At the level of a mean-field microkinetic model on RPBE//rev-vdW-DF2 (worse than guessing on published processes), thermal ALD of CuAl on Al/Cu-terminated η2-CuAl(001) (axes b < c < a) from Cu(P(CH3)3)Cp, then Al(C2H5)3 (doses: 10 Pa for 2 s then 100 Pa for 10 s, with 5 s purges) (remark: this model missed its lab check; the precursor already loosens a ligand as it lands; the model has no sink for the precursor's carbon, so any that stays limits growth; growth, off the film's composition, with solid C favoured; the amount may depend on the film's assumed reach; the co-reactant alone keeps depositing its own metal) shows a net Al loading per cycle at T = 300 °C of 2.8 atoms/nm² and a net Cu loading per cycle at T = 300 °C of 4.9 atoms/nm².
According to a mean-field microkinetic model on RPBE//rev-vdW-DF2 (worse than guessing on published processes), thermal ALD, film: RuAl, starting surface: RuAl(110), mixed Al/Ru termination, pulse sequence: RuCl4, Al(C2H5)3 (doses: 10 Pa for 2 s then 100 Pa for 10 s, with 5 s purges) (remark: this model missed its lab check; growth from the precursor alone may be false; self-limited growth, with solid C favoured; the amount may depend on the film's assumed reach) has a net Al loading per cycle at T = 200 °C of 6.7 atoms/nm², a net Ru loading per cycle at T = 200 °C of 6.6 atoms/nm², a net Al loading per cycle at T = 300 °C of 18 atoms/nm² and a net Ru loading per cycle at T = 300 °C of 13 atoms/nm².
According to a mean-field microkinetic model on RPBE//rev-vdW-DF2 (worse than guessing on published processes), thermal-mode ALD of Ni2Al3, step 1 NiCl2, step 2 Al(CH3)3, step 3 H2, on the Al-terminated Ni2Al3(10-11) growth surface (doses: 10 Pa for 2 s then 100 Pa for 10 s then 100 Pa for 10 s, with 5 s purges) (remark: this model missed its lab check; growth may be false or begin too cold, as the functionals may put it too far downhill; growth from the precursor alone may be false; self-limited growth, off the film's composition, with solid C favoured) has a net Al loading per cycle at T = 200 °C of 0.065 atoms/nm² and a net Ni loading per cycle at T = 200 °C of 0.67 atoms/nm².
At the level of a mean-field microkinetic model on rev-vdW-DF2 (worse than guessing on published processes), IrAl thermal ALD on Al/Ir-terminated IrAl(110) using sequential Ir(CH2CHCH2)3, Al(N(CH3)2)3 and H2 pulses (doses: 10 Pa for 2 s then 100 Pa for 10 s then 100 Pa for 10 s, with 5 s purges) (remark: this model missed its lab check; the model has no sink for the precursor's carbon, so any that stays limits growth; no growth of IrAl, with solid AlN favoured; that may be false, as this functional puts deposition too far uphill) shows a net Al loading per cycle at T = 200 °C of 0.19 atoms/nm² and a net Ir loading per cycle at T = 200 °C of 0.042 atoms/nm².
At the level of a mean-field microkinetic model on RPBE//rev-vdW-DF2 (worse than guessing on published processes), thermal ALD of Al3Ti on Al-terminated Al3Ti(110) from TiCpCl3, then Al(C2H5)3 (doses: 10 Pa for 2 s then 100 Pa for 10 s, with 5 s purges) (remark: this model missed its lab check; the model has no sink for the precursor's carbon, so any that stays limits growth; no growth of Al3Ti, with solid C favoured; that may be false, as this functional puts deposition too far uphill) shows a net Al loading per cycle at T = 300 °C of 0.00 atoms/nm², a net Ti loading per cycle at T = 300 °C of 0.00 atoms/nm², a net Al loading per cycle at T = 400 °C of 0.00 atoms/nm² and a net Ti loading per cycle at T = 400 °C of 0.00 atoms/nm².
At the level of a mean-field microkinetic model on RPBE//rev-vdW-DF2 (worse than guessing on published processes), thermal ALD of NiAl on Al-terminated NiAl(100) from Ni(dmap)2, then Al(CH3)2Cl, then H2 (doses: 10 Pa for 2 s then 100 Pa for 10 s then 100 Pa for 10 s, with 5 s purges, dmap: 1-dimethylamino-2-propoxide) (remark: this model missed its lab check; growth from the precursor alone may be false; the precursor already loosens a ligand as it lands; the model has no sink for the precursor's carbon, so any that stays limits growth; saturation is unsure, as dense layers rebuild the surface; unlimited, CVD-like growth from an endless supply of gas, off the film's composition, with solid C favoured; the precursor alone deposits more if its residues can form a compound) shows a net Al loading per cycle at T = 300 °C of 69 atoms/nm², a net Ni loading per cycle at T = 300 °C of 280 atoms/nm², a net Al loading per cycle at T = 400 °C of 2500 atoms/nm² and a net Ni loading per cycle at T = 400 °C of 54000 atoms/nm².
According to a mean-field microkinetic model on RPBE//rev-vdW-DF2 (worse than guessing on published processes), thermal ALD of CuAl2 on Al/Cu-terminated θ-CuAl2(101) from [Cu(iPr-amd)]2, then AlI3, then H2 (doses: 10 Pa for 2 s then 100 Pa for 10 s then 100 Pa for 10 s, with 5 s purges, iPr-amd: N,N'-diisopropylacetamidinate) (remark: this model missed its lab check; growth from the precursor alone may be false; the precursor already loosens a ligand as it lands; the model has no sink for the precursor's carbon, so any that stays limits growth; saturation is unsure, as dense layers rebuild the surface; no growth of CuAl2, with solid AlN favoured; that may be false, as this functional puts deposition too far uphill; not yet steady) has a net Al loading per cycle at T = 300 °C of 0.00 atoms/nm² and a net Cu loading per cycle at T = 300 °C of 0.090 atoms/nm².
According to a mean-field microkinetic model on optB88-vdW//rev-vdW-DF2 (worse than guessing on published processes), thermal ALD of ZrAl3 on Al-terminated D023-ZrAl3(110) from Zr(N(CH3)2)4, then AlI3, then H2 (doses: 10 Pa for 2 s then 100 Pa for 10 s then 100 Pa for 10 s, with 5 s purges) (remark: this model missed its lab check; growth from the precursor alone may be false; the model has no sink for the precursor's carbon, so any that stays limits growth; saturation is unsure, as dense layers rebuild the surface; etching, with solid ZrC favoured; that may be false, as this functional puts deposition too far uphill; the amount may depend on the film's assumed reach; the precursor alone deposits more if its residues can form a compound; etching may be this functional's error) has a net Al loading per cycle at T = 300 °C of -4.1 atoms/nm² and a net Zr loading per cycle at T = 300 °C of -1.4 atoms/nm².